First-principles data

TPSS predicts that sodium plumbite (Na2PbO2) [I4/mmm] has a DOS near E_F (about ±0.2 eV) of 0.325 states/eV per atom. r2SCAN meta-GGA predicts that shandite-type Ni3S2Sn2 (+0.75% biaxial strain in the (0001) plane) has a DOS near E_F (about ±0.2 eV) of 0.433 states/eV per atom, a strain-induced change in total energy of 0.741 meV/atom and a mean biaxial stress (tension positive) of 0.965 GPa. r2SCAN meta-GGA gives CrB-type NbB [Cmcm] (+2.25% shear strain between [010] and [001]) a DOS near E_F (about ±0.2 eV) of 0.228 states/eV per atom, a mean Fermi speed of 6.072 10⁵ m/s, an unscreened plasma energy averaged over polarisation directions of 4.899 eV, a direction-averaged ρλ of 14.27 10⁻¹⁶ Ω m², a strain-induced change in total energy of 3.540 meV/atom and a σ_shear of 4.442 GPa. DFT (PBE) predicts that AuCu3-type In3Sc (on the lattice of YIn3) has a DOS near E_F (about ±0.2 eV) of 0.511 states/eV per atom and a mean Fermi speed of 6.466 10⁵ m/s.